Calculated properties

Calculations on HfNbNO$_3$ [P2$_1$, No. 4] with HSE06 yield a calculated band gap of 3.71 eV.
With PBE, we obtain for Mn$_2$NiGaAl$_4$ [Pmmm, No. 47] a density of states within about 0.2 eV of the Fermi level of 0.469 states/eV per atom, a spin polarisation near the Fermi level of -16.58 % and a largest spin moment on one atom of 2.539 μB.